Calculated properties

With CHGNet 0.3.0+D3(BJ) (machine-learned potential), we obtain for TiSn4S4Se6 [P3m1, trigonal] (remark: without LO-TO splitting) a highest-frequency Γ mode without LO–TO splitting of 291 cm-1.
Calculations on Hg3SnSe2Te2 [Fmm2, orthorhombic] (with the lattice vectors of SnPb3Se2Te2) with DFT (r2SCAN) (remark: without LO-TO splitting) yield a highest-frequency Γ mode without LO–TO splitting of 173 cm-1.
With PET-OMAD-S (machine-learned potential), we obtain for Ga5PSb4 [R3m, rhombohedral] (remark: without LO-TO splitting) a highest-frequency Γ mode without LO–TO splitting of 335 cm-1.
With SOGGA, we obtain for In4N3As [P3m1, trigonal] (-3.6% uniaxial deformation along [0001]) (remark: doubtful: the k-mesh, or the interpolation on it, may be too coarse; without LO-TO splitting) a highest-frequency Γ mode without LO–TO splitting of 536 cm-1.
Calculations on beta-BeO (+1% uniaxial deformation along [110]) with hybrid DFT (HSE06) (remark: without LO-TO splitting) yield a highest-frequency Γ mode without LO–TO splitting of 997 cm-1. When unstrained BeO (bromellite, P63mc) is measured, the highest zone-centre phonon is 1097 cm⁻¹ (Raman).
With PET-MAD-S 1.6 (machine-learned potential), we obtain for Ni5Ta [F-43m, cubic] (+2.4% uniaxial deformation along [111]) (remark: without LO-TO splitting) a highest-frequency Γ mode without LO–TO splitting of 450 cm-1.
With HSE06+D3, we obtain for CNH6F [R3m, rhombohedral] (remark: without LO-TO splitting) a highest-frequency Γ mode without LO–TO splitting of 3158 cm-1.
Calculations on TiTe [I41md, tetragonal] with MACE-MPA-0 (machine-learned potential) (remark: without LO-TO splitting) yield a highest-frequency Γ mode without LO–TO splitting of 197 cm-1.
With HSEsol, we obtain for Al4Ni5Ta [P4/mmm, tetragonal] (remark: without LO-TO splitting) a highest-frequency Γ mode without LO–TO splitting of 350 cm-1.
Calculations on Cd4SSe3 [Pmn21, orthorhombic] (pressurized to 1.5 GPa) with PET-OMAD-S (machine-learned potential) (remark: without LO-TO splitting) yield a highest-frequency Γ mode without LO–TO splitting of 279 cm-1.
Calculations on Ga2Ca3O6 [I4/mmm, tetragonal] (pressurized to 3 GPa) with r²SCAN+D3(BJ)-ATM (remark: without LO-TO splitting) yield a highest-frequency Γ mode without LO–TO splitting of 724 cm-1.
Calculations on In4As3Sb [R3m, rhombohedral] with N12 (remark: without LO-TO splitting) yield a highest-frequency Γ mode without LO–TO splitting of 213 cm-1.